Task: estimate the LAK on r2SCAN geometries result for a Ga atom (bonded to 4 O; 2.52 Å from the defect) at an O vacancy (charge +2; the missing O was bonded to 1 Ga and 2 Zn; nearest metals Zn at 2.2 Å, Zn at 2.4 Å, Ga at 2.5 Å, Ga at 2.7 Å and Ga at 2.7 Å) in amorphous InGaZnO₄ cooled from the melt at 270 K/ps (remark: such values missed their lab check; a learned potential made the glass; includes a lasting rearrangement of the glass).
Answer: ⁷¹Ga quadrupole coupling C_Q (eQV_zz/h) 26.4 MHz